Zn2SSe in P3m1 by DFT (LDA) → lattice constant a 3.843 Å, lattice constant c 12.60 Å
C<sub>3</sub>HfTa<sub>2</sub> in I4/mmm by DFT-PBEsol → lattice constant a 3.176 Å, lattice constant c 13.46 Å, density 14.11 g/cm³, mean distance to the nearest neighbour 2.226 Å, shortest distance between two atoms 2.217 Å
InGaSe2 in R3m by PBE+D3(BJ) → lattice constant a 3.894 Å, lattice constant c 24.34 Å
InGaP2 in Cm by DFT-PBEsol → lattice constant a 13.25 Å, lattice constant b 3.988 Å, lattice constant c 11.34 Å, density 4.532 g/cm³, mean distance to the nearest neighbour 2.398 Å, β of the conventional cell 115.3 °
Ni3Al4 in C2/m, Pd substituting for Ni (next to 10 Al and 2 Ni), 16.7% Pd by DFT-PBEsol → lattice constant a 8.668 Å, lattice constant b 3.336 Å, lattice constant c 6.167 Å, mean distance from the doped site to its 12 nearest neighbours 2.689 Å, change in volume per atom 2.845 %
CoAg in R-3m, Ni substituting for Ag, 1 in 16 by DFT-PBEsol → lattice constant a 2.661 Å, lattice constant c 13.23 Å, mean distance from the doped site to its 12 nearest neighbours 2.601 Å, change in volume per atom -1.490 %
tetragonal AlPt<sub>3</sub> in P4/mbm, Zn at the Pt position (site 1 of 3), 4.17% Zn doping by DFT-r2SCAN → lattice constant a 5.454 Å, lattice constant c 7.919 Å, change in volume per atom -0.296 %
Al<sub>2</sub>NP in R3m by DFT (LDA) → lattice constant a 3.422 Å, lattice constant c 17.33 Å
Cd<sub>2</sub>Te<sub>3</sub>Zn in P3m1 by DFT-PBE → lattice constant a 4.578 Å, lattice constant c 11.26 Å
Nb3AsP2 in Cm, C substituting for As (site 1 of 2), 16.7% C by DFT-PBEsol → lattice constant a 15.13 Å, lattice constant b 3.328 Å, lattice constant c 10.03 Å, mean distance from the doped site to its 6 nearest neighbours 2.396 Å, change in volume per atom -1.948 %
S<sub>7</sub>Se<sub>3</sub>Sn<sub>5</sub>, two-dimensional crystal by DFT-PBEsol → lattice constant a 3.695 Å, lattice constant b 31.93 Å, mean distance to the nearest neighbour 2.594 Å, height between the outermost atoms 3.352 Å, mean distance from Sn to its 6 nearest neighbours 2.612 Å
CuPt-type AsGa<sub>2</sub>Sb by DFT-PBEsol → lattice constant a 4.177 Å, lattice constant c 20.48 Å
Co<sub>2</sub>NiSi<sub>6</sub> in P-3m1 by DFT-PBE → lattice constant a 3.791 Å, lattice constant c 9.349 Å
Hg<sub>2</sub>Te<sub>3</sub>Zn in Imm2 by DFT-r2SCAN → lattice constant a 4.529 Å, lattice constant b 13.59 Å, lattice constant c 6.436 Å, density 7.119 g/cm³, mean distance to the nearest neighbour 2.715 Å, shortest distance between two atoms 2.644 Å
HgP<sub>6</sub>Sn<sub>3</sub>Zn<sub>2</sub> in P-4m2 by DFT-PBE → lattice constant a 4.087 Å, lattice constant c 17.40 Å
Al<sub>2</sub>GaIn<sub>3</sub>Sb<sub>6</sub> in P-4m2, Sn at the In position (site 1 of 2), substituted fraction x = 1/6 by DFT-PBE → lattice constant a 4.567 Å, lattice constant c 19.34 Å, mean distance from the doped site to its 4 nearest neighbours 2.907 Å, change in volume per atom 1.203 %